Relaxed structures from a DFT study of these cases:
- C on O's site with added H near the interface of amorphous HfO2 on amorphous InGaZn4O7
- C on O's site near the interface of amorphous HfO2 on amorphous InGaZn4O7

They can include metastable forms and reference structures, such as a clean host or a free molecule. Learned potentials proposed many of the starting structures, and made any amorphous part.

A periodic cell (CGa11HHf40In11O156Zn44, charge +2, net moment 1 μB), relaxed in r2SCAN:
264
Lattice="11 0 0 0 11 0 0 0 26.5684" pbc="T T T"
O 4.413 8.613 0.079
O 10.962 7.159 0.537
O 2.969 6.482 0.572
O 9.717 9.537 0.826
In 1.52 2.499 0.867
O 6.793 9.014 0.883
Zn 0.172 10.809 1.024
Zn 7.325 7.142 1.099
O 6.165 5.577 1.309
Zn 2.831 8.387 1.282
O 1.287 4.492 1.377
Zn 5.861 1.811 1.474
O 1.834 9.952 1.526
O 5.138 10.992 1.537
In 8.002 10.559 1.571
Zn 4.383 5.982 1.893
O 10.845 1.589 1.994
Zn 3.303 0.014 2.224
Zn 10.153 7.968 2.16
O 7.767 1.484 2.287
O 2.607 1.815 2.51
Zn 5.576 9.2 2.461
O 5.319 3.269 2.605
O 8.863 4.143 2.624
Zn 6.885 4.34 2.667
O 4.287 7.843 2.744
Ga 9.282 2.382 2.754
O 8.406 7.297 2.759
Zn 1.44 5.236 3.093
O 3.383 5.495 3.587
O 7.032 10.003 3.583
Zn 0.93 1.78 3.728
O 0.075 6.492 3.683
In 3.668 3.223 3.773
O 10.224 9.182 3.905
In 8.958 5.719 4.066
O 3.94 10.499 4.07
O 1.621 3.547 4.285
Zn 5.724 0.221 4.428
Ga 3.679 7.197 4.365
Zn 8.18 8.716 4.447
O 9.894 1.87 4.5
O 7.019 4.84 4.59
O 2.172 8.312 4.637
Ga 0.365 7.965 4.771
Zn 10.043 10.937 4.753
O 4.907 2.032 5.091
O 1.186 0.28 5.175
Ga 2.662 10.024 5.25
Zn 6.284 3.325 5.459
Zn 0.793 4.657 5.607
O 8.138 7.205 5.644
O 9.868 4.941 5.823
O 4.795 7.22 5.835
Zn 9.431 3.034 6.124
Zn 6.505 6.094 6.056
O 8.842 10.365 6.169
O 5.933 10.8 6.415
O 10.984 7.96 6.561
Ga 1.05 1.332 6.732
O 1.973 5.731 6.737
Zn 4.508 1.197 6.805
O 7.654 2.353 6.764
Zn 5.238 8.955 6.75
O 0.356 2.998 6.869
O 5.306 4.548 6.865
Ga 7.604 0.445 6.994
O 3.28 9.575 6.952
Zn 3.859 5.785 7.189
In 9.364 6.596 7.278
O 2.688 1.095 7.539
Zn 10.162 9.559 7.461
O 10.897 0.366 7.833
Zn 1.474 7.346 7.917
O 7.681 5.38 7.957
Zn 1.1 4.397 8.075
O 6.255 8.217 8.265
In 6.417 3.536 8.386
O 5.069 1.898 8.554
O 10.879 5.865 8.597
Ga 2.553 10.359 8.551
O 7.59 0.178 8.849
O 9.366 8.356 8.794
O 3.372 6.886 8.875
O 1.255 9.047 8.969
Zn 3.208 2.233 9.298
O 2.374 3.932 9.35
Zn 4.585 8.309 9.397
In 6.748 6.297 9.53
Ga 0.132 0.885 9.56
O 10.544 2.768 9.61
Zn 5.7 0.432 9.657
In 7.67 9.207 9.707
O 4.108 10.192 9.674
O 1.896 0.695 9.977
O 5.292 4.84 10.032
O 7.079 2.904 10.337
Ga 10.348 5.592 10.334
In 3.251 5.455 10.458
Zn 8.13 1.236 10.619
C 10.758 3.556 10.569
O 10.059 0.01 10.742
O 6.167 7.885 10.736
In 10.932 8.82 10.658
O 8.506 5.816 10.838
O 3.892 2.005 11.217
O 0.337 6.795 11.311
O 6.846 10.837 11.318
H 0.381 3.201 11.401
Zn 5.417 3.277 11.391
Zn 8.185 4.038 11.533
O 8.895 8.639 11.472
In 3.265 10.936 11.627
O 9.137 2.403 11.962
O 1.54 9.658 12.024
O 2.147 4.62 12.151
O 3.845 6.658 12.157
Zn 10.392 1.001 12.435
Zn 2.495 2.711 12.392
Ga 5.327 7.765 12.354
Zn 8.453 7.025 12.477
O 4.362 9.293 12.484
Zn 8.361 10.037 12.61
Zn 2.643 8.178 12.67
Zn 0.754 5.78 13.038
Zn 5.927 10.925 13.137
O 5.029 4.028 13.169
O 1.02 1.46 13.278
O 8.089 4.249 13.503
O 6.584 7.003 13.455
O 4.109 0.587 13.595
Zn 3.444 5.171 13.579
O 8.942 0.572 13.734
O 6.508 1.836 13.721
Ga 8.283 2.336 13.812
O 9.724 6.475 13.812
Zn 1.002 10.429 13.786
Zn 6.377 5.032 14.031
O 10.252 9.575 14.031
O 1.655 7.314 14.056
O 7.064 9.589 14.184
O 2.887 2.933 14.32
O 0.265 4.481 14.49
Zn 10.822 7.869 14.579
Hf 4.808 2.36 14.683
Hf 0.98 2.7 15.034
Zn 3.984 10.329 15.138
Hf 9.348 5.014 15.17
O 4.393 8.388 15.234
O 9.37 2.901 15.334
O 2.042 10.048 15.335
O 3.26 5.704 15.41
Hf 6.548 7.848 15.45
Hf 8.774 10.183 15.357
O 7.329 5.727 15.611
O 5.198 3.85 16.05
Hf 2.592 7.544 15.973
O 8.485 8.194 15.983
O 4.883 0.931 16.172
O 7.847 0.762 16.293
O 0.249 1.274 16.264
O 0.629 8.014 16.407
O 2.024 3.219 16.704
O 9.721 5.892 16.939
O 6.231 9.449 16.885
O 10.03 9.993 16.889
O 5.569 6.861 17.027
Hf 3.432 4.578 17.078
Hf 1.101 10.362 17.123
Hf 9.223 2.021 17.284
Hf 6.613 5.06 17.454
O 2.971 8.908 17.547
Hf 6.199 0.425 17.578
Hf 9.996 7.882 17.573
O 7.953 3.59 17.668
O 2.614 6.244 17.879
O 10.549 3.511 18.003
O 2.214 0.664 18.081
Hf 4.835 8.451 18.057
Hf 1.172 2.285 18.434
O 4.958 4.536 18.514
O 10.491 0.99 18.584
O 7.894 0.877 18.811
O 7.765 6.12 18.771
O 0.306 9.287 18.84
O 8.661 8.789 18.905
O 5.172 10.242 18.92
Hf 9.553 5.016 19.043
O 0.04 6.622 19.039
O 2.474 3.867 19.087
O 5.446 1.779 19.251
Hf 9.464 10.623 19.649
O 5.629 7.623 19.762
Hf 1.764 5.728 19.85
Hf 4.333 3.418 20.105
O 8.76 3.546 20.289
Hf 7.701 7.706 20.304
Hf 4.52 0.139 20.541
O 0.891 2.09 20.493
O 2.697 7.526 20.509
Hf 1.255 8.982 20.543
Hf 7.307 2.073 20.593
O 0.013 4.675 20.618
O 2.567 10.478 20.557
O 8.997 6.375 20.94
O 9.083 1.125 21.037
O 6.033 3.668 21.095
O 3.506 5.064 21.135
O 10.992 10.504 21.099
O 3.528 1.825 21.165
O 8.44 9.554 21.295
O 6.294 0.521 21.449
Hf 10.264 2.767 21.466
Hf 4.667 7.439 21.604
O 4.761 9.531 21.803
Hf 1.74 0.858 21.877
O 10.981 8.071 22.032
O 6.721 8.024 22.141
O 1.345 5.967 22.301
Hf 10.22 5.915 22.437
O 5.683 5.965 22.564
O 7.621 2.541 22.701
Hf 6.621 10.022 22.769
Hf 9.904 10.002 22.836
O 1.679 3.205 22.899
O 1.751 9.726 22.92
O 10.947 1.194 22.958
O 10.239 3.959 23.099
Hf 6.48 4.193 23.064
Hf 2.864 4.692 23.056
O 3.548 7.392 23.294
O 8.238 5.531 23.452
Hf 1.501 7.73 23.474
O 4.566 3.548 23.627
O 8.281 10.955 23.575
O 2.529 0.993 23.758
O 8.799 8.384 23.798
Hf 7.131 7.142 24.101
O 5.702 0.611 24.242
Hf 0.494 2.503 24.527
O 10.909 6.76 24.463
O 6.004 8.909 24.493
Hf 7.708 1.56 24.67
O 10.855 9.679 24.668
O 2.434 5.745 24.763
Hf 4.078 1.938 24.879
Zn 9.114 4.206 24.87
Hf 1.893 10.46 24.95
O 7.192 3.628 25.017
O 9.525 2.131 25.073
O 5.614 6.095 25.18
O 2.16 8.449 25.284
Hf 3.942 7.186 25.381
O 2.367 2.951 25.572
O 10.941 4.189 25.645
Hf 9.841 8.165 25.636
O 3.651 0.08 25.825
O 8.187 7.052 25.905
O 0.83 0.894 25.999
Hf 5.542 10.226 26.074
O 7.266 0.421 26.314
Zn 5.925 4.43 26.299
Hf 1.079 5.687 26.34
O 5.123 2.639 26.407

A periodic cell (CGa11HHf40In11O156Zn44, charge +3), relaxed in r2SCAN:
264
Lattice="11 0 0 0 11 0 0 0 26.5684" pbc="T T T"
O 4.386 8.58 0.136
O 10.966 7.132 0.501
O 2.977 6.448 0.561
O 9.705 9.505 0.814
In 1.455 2.496 0.898
O 6.737 8.998 0.955
Zn 0.152 10.784 1.031
Zn 7.306 7.133 1.075
O 6.143 5.566 1.296
Zn 2.804 8.346 1.324
O 1.254 4.489 1.423
Zn 5.841 1.805 1.499
O 1.819 9.933 1.516
In 7.992 10.526 1.563
O 5.107 10.989 1.572
Zn 4.366 5.991 1.923
O 10.817 1.558 2.028
Zn 10.149 7.923 2.129
Zn 3.26 0.012 2.241
O 7.751 1.451 2.272
O 2.566 1.819 2.54
Zn 5.527 9.17 2.539
O 5.311 3.255 2.638
O 8.842 4.117 2.628
Zn 6.863 4.348 2.67
O 8.397 7.258 2.746
Ga 9.254 2.356 2.765
O 4.207 7.831 2.782
Zn 1.409 5.208 3.161
O 3.37 5.471 3.611
O 0.061 6.535 3.639
O 7.013 9.993 3.608
Zn 0.906 1.792 3.774
In 3.647 3.217 3.786
O 10.18 9.2 3.881
In 8.987 5.688 4.061
O 3.924 10.558 4.093
Zn 5.72 0.236 4.438
O 1.612 3.538 4.378
Ga 3.608 7.166 4.44
Zn 8.163 8.652 4.372
O 9.869 1.867 4.519
O 7.034 4.817 4.601
O 2.147 8.362 4.635
Ga 0.345 8 4.745
Zn 10.032 10.928 4.768
O 4.91 2.066 5.133
O 1.174 0.292 5.231
Ga 2.663 10.043 5.275
Zn 6.283 3.343 5.514
O 8.126 7.173 5.623
O 4.927 7.388 5.675
Zn 0.902 4.661 5.795
O 9.933 4.94 5.817
Zn 6.401 6.15 5.925
Zn 9.447 3.053 6.115
O 8.91 10.403 6.246
O 5.968 10.829 6.427
O 2.134 5.921 6.527
O 10.963 8.006 6.527
Zn 5.286 8.978 6.712
Zn 4.532 1.198 6.832
Ga 1.055 1.32 6.8
O 7.688 2.366 6.81
Ga 7.638 0.456 7.004
O 0.328 2.98 6.963
O 5.415 4.601 6.958
O 3.313 9.617 6.972
In 9.381 6.611 7.22
Zn 3.701 5.322 7.458
Zn 10.229 9.572 7.526
O 2.722 1.135 7.567
Zn 1.54 7.334 7.844
O 10.982 0.352 7.962
O 7.867 5.3 8.126
O 6.296 8.205 8.254
In 6.544 3.517 8.449
Zn 0.849 4.234 8.381
O 10.989 6.027 8.514
O 5.152 1.907 8.573
Ga 2.559 10.355 8.577
O 9.376 8.316 8.812
O 7.615 0.149 8.851
O 2.679 4.076 8.933
O 3.413 6.847 8.914
O 1.299 8.999 8.962
Zn 3.255 2.254 9.278
Zn 4.599 8.284 9.332
In 6.767 6.28 9.524
Zn 5.714 0.413 9.662
Ga 0.182 1.029 9.67
In 7.686 9.176 9.697
O 4.157 10.158 9.688
O 10.482 3.917 9.826
O 1.971 0.619 9.989
O 5.355 4.812 10.076
Ga 10.241 5.8 10.19
Zn 8.198 1.164 10.526
O 7.13 2.834 10.451
In 3.303 5.445 10.472
C 10.749 2.789 10.567
O 6.181 7.863 10.726
In 10.973 8.876 10.655
O 10.115 10.927 10.769
O 8.495 5.769 10.919
O 3.862 2.051 11.201
H 0.591 3.013 11.25
O 0.287 6.823 11.29
O 6.841 10.843 11.307
O 9.628 2.485 11.399
Zn 5.446 3.238 11.43
O 8.892 8.642 11.478
Zn 8.291 3.939 11.614
In 3.273 10.921 11.614
O 2.143 4.626 12.056
O 1.568 9.646 12.075
O 3.839 6.667 12.189
Ga 5.34 7.743 12.334
Zn 2.434 2.703 12.374
Zn 10.368 0.968 12.476
Zn 8.449 7.045 12.472
O 4.418 9.292 12.571
Zn 8.304 10.06 12.565
Zn 2.658 8.177 12.738
Zn 0.742 5.802 12.979
Zn 5.845 10.888 13.137
O 5.024 4.043 13.175
O 0.997 1.465 13.309
O 6.586 6.98 13.455
O 3.992 0.592 13.586
O 8.866 0.677 13.619
O 8.13 3.973 13.555
Zn 3.411 5.165 13.598
O 6.381 1.787 13.726
O 9.714 6.468 13.79
Zn 1.059 10.465 13.827
Zn 6.44 4.973 13.991
O 1.618 7.315 14.088
O 7.079 9.598 14.146
O 10.251 9.681 14.084
Ga 8.069 2.186 14.35
O 2.822 3.027 14.278
O 0.294 4.513 14.438
Zn 10.78 7.912 14.547
Hf 4.705 2.384 14.673
Hf 0.926 2.716 15.044
Hf 9.393 5.013 15.17
Zn 3.953 10.36 15.189
Hf 8.748 10.206 15.347
O 9.526 2.928 15.42
O 3.299 5.761 15.427
Hf 6.627 7.838 15.424
O 2.038 10.025 15.399
O 4.431 8.449 15.493
O 7.377 5.666 15.56
O 8.568 8.168 15.88
O 5.191 3.829 16.042
O 4.848 0.948 16.144
O 7.845 1.005 16.076
Hf 2.526 7.561 16.073
O 0.216 1.204 16.205
O 0.56 8.123 16.408
O 2.023 3.198 16.7
O 6.435 9.565 16.812
O 9.757 5.864 16.937
O 5.75 6.891 17.031
O 9.85 10.098 16.991
Hf 3.416 4.587 17.072
Hf 1.001 10.423 17.135
Hf 9.318 2 17.344
Hf 6.644 5.039 17.442
Hf 6.228 0.508 17.515
O 8.005 3.583 17.649
Hf 9.964 7.843 17.59
O 2.966 8.839 17.661
O 2.524 6.219 17.841
Hf 4.907 8.524 17.917
O 2.234 0.663 18.031
O 10.601 3.476 18.045
Hf 1.242 2.29 18.503
O 4.963 4.567 18.493
O 10.613 0.958 18.601
O 7.967 0.858 18.689
O 7.784 6.071 18.787
O 8.569 8.725 18.808
O 0.23 9.275 18.827
O 5.148 10.323 18.771
O 2.504 3.883 19.106
Hf 9.553 4.987 19.072
O 0.023 6.622 19.059
O 5.505 1.814 19.204
Hf 9.486 10.541 19.572
O 5.626 7.715 19.703
Hf 1.737 5.71 19.907
Hf 4.375 3.439 20.103
O 8.764 3.495 20.275
Hf 7.707 7.701 20.312
Hf 4.486 0.132 20.437
O 0.926 2.098 20.533
O 2.682 7.503 20.532
Hf 1.258 8.969 20.502
O 2.548 10.481 20.487
Hf 7.317 2.029 20.584
O 0.014 4.644 20.617
O 9.081 1.056 20.986
O 8.983 6.342 20.977
O 3.548 1.811 21.116
O 6.062 3.638 21.105
O 3.571 5.09 21.131
O 8.669 9.399 21.147
O 0.045 10.504 21.099
O 6.274 0.453 21.364
Hf 10.261 2.723 21.475
Hf 4.674 7.426 21.537
O 4.637 9.547 21.766
Hf 1.742 0.807 21.886
O 0.044 8.061 22.012
O 6.7 8.174 22.139
O 1.357 5.937 22.267
Hf 10.219 5.916 22.478
O 5.829 5.994 22.457
O 7.621 2.49 22.688
Hf 9.85 9.943 22.765
O 10.944 1.21 22.927
O 1.723 3.237 22.942
O 1.83 9.726 22.924
Hf 6.315 10.117 22.89
O 10.247 3.94 23.09
Hf 6.508 4.181 23.073
Hf 2.903 4.721 23.059
O 3.595 7.307 23.257
Hf 1.556 7.718 23.438
O 8.249 5.486 23.518
O 8.166 10.839 23.496
O 4.59 3.554 23.642
O 8.882 8.257 23.71
O 2.46 1.023 23.8
Hf 7.136 7.157 24.02
O 5.632 0.588 24.229
O 10.962 6.731 24.445
Hf 0.531 2.481 24.516
Hf 7.739 1.498 24.646
O 5.886 8.845 24.551
O 10.846 9.669 24.628
O 2.458 5.74 24.765
Hf 4.033 1.969 24.922
Zn 9.125 4.149 24.876
O 9.54 2.062 25.034
O 7.201 3.547 25.017
Hf 1.872 10.439 24.96
O 5.628 6.037 25.1
O 2.203 8.434 25.249
Hf 3.979 7.176 25.378
O 2.365 2.963 25.631
Hf 9.863 8.136 25.594
O 10.945 4.143 25.66
O 3.631 0.082 25.838
O 8.146 7.14 25.877
O 0.821 0.887 26.024
Hf 5.487 10.196 26.158
O 7.253 0.356 26.278
Zn 5.934 4.415 26.274
Hf 1.101 5.653 26.344
O 5.121 2.624 26.427

A periodic cell (CGa11HHf40In11O156Zn44, charge +2, net moment 1 μB), relaxed in r2SCAN:
264
Lattice="11 0 0 0 11 0 0 0 26.5684" pbc="T T T"
O 4.415 8.61 0.051
O 2.967 6.454 0.599
O 10.968 7.126 0.556
In 1.481 2.539 0.836
O 6.777 8.973 0.882
O 9.702 9.499 0.891
Zn 0.107 10.821 1.016
Zn 7.307 7.103 1.069
O 6.148 5.545 1.311
Zn 2.83 8.379 1.283
O 1.861 9.996 1.285
Zn 5.852 1.79 1.432
O 1.305 4.5 1.446
O 5.155 10.969 1.512
In 7.971 10.523 1.575
Zn 4.378 5.978 1.932
O 10.825 1.579 2.013
Zn 3.297 0.045 2.11
Zn 10.156 7.935 2.167
O 7.738 1.441 2.324
Zn 5.525 9.16 2.438
O 2.58 1.832 2.478
O 5.306 3.24 2.575
O 8.854 4.095 2.61
Zn 6.873 4.302 2.646
O 8.4 7.249 2.741
Ga 9.26 2.334 2.762
O 4.192 7.842 2.751
Zn 1.431 5.199 3.187
O 3.393 5.473 3.623
O 7.012 9.951 3.571
Zn 0.931 1.8 3.705
In 3.667 3.204 3.749
O 0.072 6.511 3.663
O 10.202 9.171 3.915
In 8.985 5.67 4.023
O 3.919 10.584 3.995
Zn 5.731 0.215 4.371
O 1.649 3.513 4.403
Ga 3.6 7.183 4.428
Zn 8.163 8.637 4.366
O 9.892 1.843 4.519
O 7.036 4.803 4.57
O 2.137 8.384 4.6
Ga 0.354 7.964 4.78
Zn 10.064 10.906 4.795
O 4.95 2.054 5.066
O 1.196 0.317 5.16
Ga 2.682 10.073 5.195
Zn 6.314 3.322 5.491
O 8.1 7.148 5.594
O 4.925 7.423 5.653
Zn 0.943 4.677 5.825
O 9.938 4.921 5.779
Zn 6.362 6.145 5.864
Zn 9.475 3.035 6.084
O 8.957 10.327 6.272
O 6.004 10.822 6.372
O 2.154 6.003 6.466
O 10.944 7.939 6.562
Ga 1.099 1.414 6.679
Zn 5.278 8.989 6.739
Zn 4.584 1.2 6.763
O 7.722 2.36 6.763
O 5.397 4.619 6.904
O 3.314 9.677 6.901
Ga 7.682 0.434 6.975
O 0.371 3.069 6.961
In 9.346 6.52 7.153
Zn 3.685 5.345 7.427
O 2.759 1.222 7.46
Zn 10.325 9.564 7.565
O 10.949 0.511 7.824
Zn 1.551 7.351 7.848
O 7.822 5.34 8.146
O 6.255 8.248 8.307
In 6.585 3.586 8.404
O 5.204 1.975 8.479
Zn 0.759 4.203 8.549
Ga 2.553 10.454 8.48
O 10.915 5.924 8.582
O 7.652 0.157 8.798
O 1.142 9.191 8.793
O 2.695 4.172 8.875
O 3.325 6.941 8.932
O 9.278 8.12 8.85
Zn 3.316 2.35 9.175
Zn 4.575 8.321 9.446
Ga 0.233 1.302 9.461
Zn 5.695 0.472 9.559
In 6.76 6.391 9.565
O 4.105 10.214 9.599
In 7.582 9.261 9.783
O 1.975 0.734 9.87
O 5.376 4.864 10.036
Ga 10.076 6.76 10.007
C 0.251 3.13 10.294
O 7.327 2.995 10.404
In 3.341 5.484 10.47
O 10.13 0.34 10.605
Zn 8.135 1.212 10.601
H 1.262 3.35 10.66
In 0.066 9.411 10.69
O 6.09 7.932 10.822
O 8.562 6.063 10.874
O 3.976 2.178 11.058
O 0.414 7.337 11.116
O 6.725 10.916 11.135
O 10.351 3.502 11.224
Zn 5.57 3.332 11.396
O 8.971 8.894 11.401
In 3.353 0.043 11.544
Zn 8.507 4.176 11.464
O 1.674 9.803 12.009
O 2.156 4.702 12.103
O 3.79 6.845 12.108
Zn 2.155 7.922 12.144
Zn 10.494 1.649 12.221
Zn 2.658 2.753 12.391
Zn 8.417 7.311 12.504
O 8.706 1.325 12.599
Ga 5.235 7.948 12.566
O 4.654 9.675 12.559
Zn 8.672 10.324 12.632
Zn 6.1 0.024 13.026
O 1.126 1.649 13.059
Zn 0.582 5.532 13.105
O 5.098 4.082 13.157
O 8.241 4.112 13.402
O 6.666 7.096 13.409
O 3.907 0.89 13.459
Zn 3.466 5.158 13.625
Zn 6.537 5.102 13.837
O 9.726 6.566 13.752
O 1.491 7.179 13.776
Zn 1.058 10.76 13.835
O 10.242 9.901 13.865
O 6.474 1.78 13.951
O 7.349 9.822 14.062
Ga 8.208 2.363 14.164
O 2.885 3.175 14.342
Zn 10.801 8.089 14.386
O 10.929 4.224 14.499
Zn 4.086 10.238 14.65
O 4.593 8.203 14.737
Hf 4.735 2.289 14.781
Hf 1.085 2.643 15.03
O 2.224 9.694 14.962
O 9.501 1.534 15.263
Hf 9.27 5.187 15.254
Hf 8.852 10.302 15.442
O 3.118 5.733 15.457
O 7.271 5.826 15.545
Hf 2.624 7.69 15.476
Hf 6.524 7.781 15.565
O 1.062 0.821 15.704
O 8.166 3.591 16.025
O 8.492 8.32 16.013
O 4.729 0.712 16.09
O 5.056 3.807 16.096
O 0.699 7.79 16.181
O 7.564 0.477 16.467
O 10.357 9.885 16.668
O 1.835 3.308 16.789
O 9.754 5.944 17.007
O 5.457 6.626 16.998
O 5.946 9.142 16.989
Hf 1.397 10.265 16.985
Hf 3.368 4.657 17.18
O 2.969 8.808 17.215
Hf 8.776 2.017 17.298
Hf 6.618 4.718 17.36
Hf 10.192 7.912 17.516
Hf 5.891 0.109 17.65
O 10.242 3.465 18.039
O 2.042 0.696 18.178
Hf 4.543 7.975 18.198
O 10.265 0.96 18.278
O 7.327 2.998 18.325
O 3.006 6.298 18.315
Hf 0.947 2.29 18.513
O 4.929 4.358 18.514
O 7.715 5.868 18.702
O 0.474 9.256 18.708
O 7.622 0.46 18.9
O 8.789 8.691 18.87
O 4.807 9.925 18.978
O 0.169 6.63 19.105
O 5.173 1.547 19.2
O 2.35 3.853 19.157
Hf 9.579 5.091 19.155
Hf 9.393 10.607 19.601
O 5.652 7.427 19.829
Hf 4.232 3.287 20.087
Hf 1.813 5.691 20.072
Hf 7.254 2.059 20.338
Hf 7.697 7.688 20.253
O 8.677 3.672 20.417
O 0.67 2.042 20.507
Hf 1.189 8.921 20.507
Hf 4.434 0.044 20.567
O 2.739 7.572 20.649
O 10.964 4.675 20.739
O 2.474 10.415 20.663
O 9.024 1.166 20.835
O 9 6.41 20.915
O 5.929 3.481 21.103
O 10.907 10.425 21.067
O 3.411 1.746 21.197
O 3.535 4.971 21.2
O 8.385 9.542 21.249
O 6.246 0.543 21.404
Hf 10.057 2.773 21.579
Hf 4.723 7.407 21.679
Hf 1.636 0.849 21.899
O 4.778 9.476 21.86
O 10.992 7.977 22.029
O 6.763 7.984 22.128
O 1.406 5.912 22.311
Hf 10.207 5.915 22.47
O 5.743 5.913 22.641
O 7.84 2.552 22.664
Hf 6.674 10.03 22.674
O 1.683 3.122 22.872
Hf 9.971 9.899 22.888
O 10.846 1.166 22.97
Hf 6.539 4.096 22.987
O 1.549 9.714 23.024
Hf 2.885 4.58 23.115
O 10.303 3.966 23.221
O 8.278 5.498 23.428
O 3.602 7.394 23.365
Hf 1.561 7.68 23.466
O 8.33 10.905 23.542
O 4.609 3.489 23.616
O 2.423 0.945 23.814
O 8.889 8.277 23.763
Hf 7.143 7.1 24.082
O 5.739 0.624 24.22
Hf 0.495 2.474 24.524
O 10.965 6.727 24.48
O 6.127 8.924 24.464
Hf 7.753 1.513 24.635
O 2.45 5.695 24.778
O 10.764 9.737 24.812
Hf 4.079 1.884 24.854
Zn 9.123 4.166 24.912
O 7.18 3.585 24.973
O 9.532 2.111 25.131
Hf 1.852 10.42 25.064
O 5.639 6.118 25.237
O 2.121 8.388 25.301
Hf 3.94 7.135 25.423
O 2.384 2.961 25.532
O 10.967 4.129 25.745
Hf 9.863 8.114 25.652
O 3.688 0.043 25.789
O 8.203 7.014 25.9
Hf 5.581 10.192 26.021
O 0.822 0.928 26.051
O 7.292 0.396 26.304
Zn 5.908 4.403 26.258
O 5.095 2.621 26.39
Hf 1.097 5.664 26.363
